Calculated properties

At the PBEsol level, the band of the C-O stretch of O bonded to C and Hf (mixed with the rock of CH3 bonded to C; the higher in wavenumber of 2 such; one mode per cell) at the reacting site after the step O-HfCl3* + iPrOH → O-HfCl2(OiPr)* + HCl (earlier: HfCl4 binds at O-H and loses Cl as HCl) on hydroxylated α-cristobalite SiO2(101) (single silanols, 4.9 OH/nm²) (1.6 nm² cell) (remark: not checked against measurements; another conformer than in r2SCAN+rVV10; the product may have lower forms; rough, from few k-points) shows an infrared band strength per cell, summed over the two in-plane axes of 310 km/mol. At the PBEsol level, the band of the antisymmetric deformation of GeH3 bonded to Si (4 modes per cell) at the reacting site after the step Ge2H6(g) → GeH3* + GeH3* (at two neighbouring top atoms (bare Si and bare Si)) on (111)-oriented silicon with hydrogen surface termination outside the reaction site (1.2 nm² cell) (remark: not checked against measurements; the product may have lower forms; rough, from few k-points) shows an infrared band strength per cell, summed over the two in-plane axes of 240 km/mol. At the PBEsol level, the band of the bend of CH bonded to two C and Hf (the 4th highest in wavenumber of 5 such; 2 modes per cell) at the reacting site after the step N-H* + HfCp(NMe2)3 → N-Hf(C5H5)(NMe2)2* + HNMe2 on β-Si3N4(0001) with 6.0 NH2/nm² and 6.0 NH/nm² (1.5 nm² cell) (remark: not checked against measurements; the product may have lower forms; rough, from few k-points) shows an infrared band strength per cell, summed over the two in-plane axes of 6.7 km/mol.